Simulation summary

Crystal & Symmetry & Case & Theory & Result \\
\hline
InFe3O6 & R3 & -1.5% biaxial strain in the (0001) plane & PET-OMat-S (machine-learned potential) & strain energy 5.302 meV atom⁻¹; mean in-plane stress σ_∥ (positive = tensile) -5.230 GPa \\
Zr2Sb2TeSe & P21/m & at 3 GPa & r2SCAN meta-GGA & average DOS within approximately ±0.4 eV of the Fermi level 0.483 states/eV per atom \\